| Crystal | Case | Theory | Remark | Quadrupole coupling C_Q of ¹⁷O [MHz] |
|---|---|---|---|---|
| In-Zn-O in the amorphous phase (In:Zn at. ratio 2:1) | O atom (bonded to 1 In and 2 Zn; to 2 In and 2 Zn without the defect; 3.93 Å from the defect) at an O vacancy holding one H (charge -1; as H on metal; the missing O was bonded to 4 In; nearest metals In at 2.0 Å, In at 2.2 Å, In at 2.3 Å, In at 2.6 Å and Zn at 3.5 Å) | LAK on r²SCAN geometries | such values missed their lab check; a learned potential made the glass; it may ionize in a larger cell; metals trap two of the electrons, and in HSE06 such forms are almost never as stable as charge +1; the sign means little, as η is near 1 | 3.24 |
| In-Ga-O in the amorphous phase (In:Ga at. ratio 2:1) | O atom (bonded to 2 In and 1 Ga; 3.26 Å from the defect) at an O vacancy (charge 0; the missing O was bonded to 2 In and 2 Ga; nearest metals Ga at 1.6 Å, Ga at 1.7 Å, In at 2.6 Å, In at 2.8 Å and Ga at 3.4 Å) | LAK on r²SCAN geometries | such values missed their lab check; a learned potential made the glass; includes a lasting rearrangement of the glass | 5.54 |